{"compound": "YAg2F5", "space_group": "Pnma", "method": "DFT (r2SCAN)", "rms displacement along one axis at 298 K (Ag) [Å]": 0.133, "rms displacement along one axis at 298 K (Y) [Å]": 0.105, "rms displacement along one axis at 298 K (F) [Å]": 0.140}
{"compound": "cubic Sc2O3", "space_group": "Ia-3", "lab value": "static permittivity = 14 (bixbyite)", "method": "DFT (r2SCAN)", "static dielectric constant": 15.6}
{"compound": "tetragonal Ba₂ZnN₂", "space_group": "I4/mmm", "method": "r2SCAN+SOC", "remark": "The undoped crystal's own electrons and holes change the coefficient by 10 μV/K or more up to 10¹⁸ per cm³ at 600 K and up to 10¹⁹ at 900 K, and the second set's often at heavier doping and lower temperature too. Those values, of which some even have their sign reversed, hang on the gap, and on giving electrons and holes the same relaxation time. r2SCAN usually makes a gap too narrow. HSE06 gives these bands a gap of 1.21 eV", "undoped conductivity over relaxation time (600 K) [×10¹⁸ per Ω m s]": 0.014, "undoped conductivity over relaxation time (900 K) [×10¹⁸ per Ω m s]": 0.25}
{"compound": "rhombohedral KTbS₂", "space_group": "R3̄m", "method": "r2SCAN+rVV10 and r2SCAN", "electron Frohlich coupling": 1.94, "electron polaron binding [meV]": 72, "electron polaron mass [m_e]": 0.82, "hole Frohlich coupling": 2.26, "hole polaron binding [meV]": 84, "hole polaron mass [m_e]": 1.3}